| compound | space group | case | functional | remark | result | lab value |
|---|---|---|---|---|---|---|
| BiSb₃S₃Te₃ | Cm | - | DFT-LDA | - | atomic volume 27 Å^3/atom | - |
| HfZr₂TiSi₄ | Pm | neutral vacancy on the Hf sublattice, 32-atom host supercell | r²SCAN+D3(BJ)-ATM | - | DOS near E_F (about ±0.4 eV) 0.396 states/eV per atom | - |
| Li₂₁Al₂Ga₁₂ | R-3 | long dopant–dopant distance | PET-MAD-S 1.6 (machine-learned potential) | - | pairwise interaction energy ΔE_int (positive = repulsive) -0.003 eV | - |
| NbZrO₄ | P-4m2 | N substituting for O (next to 2 Zr), 1-in-16 replacement | DFT (PBE) | doubtful | DOS near E_F (about ±0.4 eV) 0.389 states/eV per atom | - |
| ferroelectric LiTaO3 | R3c | (11-20) surface, 10.3 Å film | DFT (PBEsol) | - | specific surface energy 1.3 J/m² | - |
| Mg2GeO4 | Fd-3m | neutral Ge vacancy, 28-atom cell | MS2 | doubtful: the cell, or its vacuum, may be too small for this result | calculated widest band gap in the vicinity of the Fermi level 1.609 eV | Mg2GeO4 (spinel, Fd-3m): optical gap = 5.1 eV (film, spectroscopic ellipsometry) |
| ordered Ge₁.₅Si₁.₅N₄ | R3 | Al substituting for Ge, 1-in-6 replacement | DFT-LDA | - | length of lattice vector a 9.354 Å; length of lattice vector c 5.734 Å; average distance from the dopant site to its 4 nearest neighbors 1.837 Å; change in average atomic volume 0.139 % | - |
| Ba₃Ti₂O₇ | Fmm2 | N substituting for O (site 3 of 3), 1-in-14 replacement | r²SCAN0 | doubtful | calculated widest band gap in the vicinity of the Fermi level 1.325 eV | - |
| ordered InP₀.₅Sb₀.₅ | R3m | neutral P on the Sb site, 28-atom host supercell | DFT (PBEsol) | - | mean radial shift ⟨Δr⟩ of the defect's first neighbours (negative if inward) -0.199 Å; maximum host-atom displacement 0.201 Å | - |
| Nb | Im-3m | Zr substituting for Nb, 1 in 32 | DFT-LDA | - | DOS near E_F (about ±0.4 eV) 1.417 states/eV per atom | - |
| BiSbTe₃ | - | neutral Bi on the Te site (next to 3 Bi and 3 Sb) in a sheet, vs. pure elements, 20 atoms/cell | SCAN | doubtful: it includes the strain energy of another functional's geometry | energy of formation 1.3 eV | - |
| tetragonal zirconia (100) surface | - | film 3.6 angstroms in thickness | TPSS | doubtful: it includes the strain energy of another functional's geometry | specific surface energy 0.9 J/m² | ZrO2 (tetragonal, P42/nmc): mean surface energy = 0.9 J/m² (powder, nanostructure, surface enthalpy, nanocrystalline, area from XRD crystallite size, oxide melt solution calorimetry) |
| WVO₄ (010) surface | Cmmm | film 13.5 angstroms in thickness | DFT (PBE) | - | DOS near E_F (about ±0.2 eV) 0.580 states/eV per atom | - |
| TiSnSe₄ | P3m1 | Ga substituting for Ti, 1-in-4 replacement | PBE+D3(BJ) | - | substitution energy 2.5 eV | - |
| Bi₂SSe₂ | R-3m | isolated sheet, 2-layer stack | DFT-LDA | - | E_vac − E_VBM 5.8 eV | - |
| BiInSb2Te6 | Cm | - | DFT-LDA | doubtful | DOS near E_F (about ±0.2 eV) 0.081 states/eV per atom | - |